First-principles data

According to r²SCAN+rVV10, an R-type MoSe2 homobilayer with AbA BcB stacking (under 1 GPa of vertical compressive stress, atomic planes lettered upward, capitals mark anions) (remark: not checked against measurements) has a calculated bandgap energy of 1.25 eV.

According to HSE06 on r²SCAN+rVV10 geometries, Lu-substituted AlN in the layered hexagonal phase, kept flat, with Lu at 33.3% cation-site occupancy (Al32Lu16N48 SQS supercell, one configuration, coherent with wurtzite (0001) at +1% biaxial strain) (remark: this method missed its lab check) has a calculated bandgap energy (counting any defect levels) of 2.52 eV.

At the HSE06 on r²SCAN+rVV10 geometries level, scandium-doped ZrO2 in the polar Pca2_1 phase, Sc on 6.25% of cation sites with compensating V_O on 1.56% of O sites ((001) epitaxial film, -1% biaxial strain, alloy modeled by one Zr30Sc2O63 SQS) (remark: not checked against measurements) shows a calculated bandgap energy (counting any defect levels) of 4.92 eV.

According to DD-PBE0 on r²SCAN+rVV10 geometries, a (100)-oriented anatase TiO2/ZrO2 superlattice (sublayers of 2 and 1 cation planes, respectively, stress-free C2/m structure) (remark: not checked against measurements) has a calculated bandgap energy of 3.91 eV.

According to r²SCAN+rVV10, Al0.67Sc0.33N (wurtzite, bulk) (ordered alloy with zigzag chains of the rarer cation, stress-free) (remark: not checked against measurements) has a calculated bandgap energy of 3.28 eV.

At the HSE06 on r²SCAN+rVV10 geometries level, the AbC/AcB structure of antiparallel (AP) bilayer SnS2 (under 4 GPa of vertical compressive stress, atomic planes lettered upward, capitals mark anions) (remark: not checked against measurements) shows a calculated bandgap energy of 2.24 eV.

At the HSE06 on r²SCAN+rVV10 geometries level, polar orthorhombic (Pca21) HfO2 with Lu on 6.25% of the cation sites and Ta on 6.25% of the cation sites (stress-free, single Hf28Lu2Ta2O64 special quasirandom structure, lowest-barrier path found without constraints for polarization reversal in 32 formula units) shows a calculated bandgap energy (at the transition state) of 5.33 eV.

According to HSE06 on r²SCAN+rVV10 geometries, wz-GaN:Sr,Sn with 25% Sr and 25% Sn as percentages of all cation sites (unstressed, one Ga24Sr12Sn12N48 SQS, uniform polarity inversion across the flat-layer hexagonal state) (remark: a structure has almost no gap, so the k-mesh may be too coarse; an electronic state is unsure) has a calculated bandgap energy (at the transition state) of 0.73 eV.

At the r²SCAN+rVV10 level, rhombohedral PZO (R3c) (remark: this method missed its lab check) shows a calculated bandgap energy of 3.42 eV.

According to HSE06 on r²SCAN+rVV10 geometries, tetragonal P42/nmc HfO2 with Gd substituting 12.5% of the cation sites and charge-compensating vacancies on 3.12% of the O sites (lattice-matched to the polar phase's (111) plane under -2% biaxial strain, own minimum-energy orientation, cation disorder from a single Hf28Gd4O62 SQS) (remark: not checked against measurements; the tetragonal cell is distorted, and is tetragonal only on average; 4f levels left out) has a calculated bandgap energy (counting any defect levels) of 6.03 eV.

According to DD-PBE0 on r²SCAN+rVV10 geometries, LaAlO3 perovskite (I4/mcm phase, (001) film, biaxial strain of -1%) (remark: not checked against measurements) has a calculated bandgap energy of 5.19 eV.

At the HSE06 on r²SCAN+rVV10 geometries level, calcium-doped ZrO2 in the polar Pca2_1 phase, Ca on 3.12% of cation sites with compensating V_O on 1.56% of O sites ((001) epitaxial film, -2% biaxial strain, alloy modeled by one Zr31CaO63 SQS) (remark: not checked against measurements) shows a calculated bandgap energy (counting any defect levels) of 5.07 eV.